| crystal | system | functional | remark | stable net charge throughout the forbidden gap of the 4H polytype of SiC [e] |
|---|---|---|---|---|
| an O vacancy near the interface of nitrided SiO2 on 4H-SiC(11-20) | 5.3 Å into the amorphous SiO2 from interface 1, at a site bonded to 2 Si | r2SCAN | one site in one model; shallow levels aren't counted | 0.00 |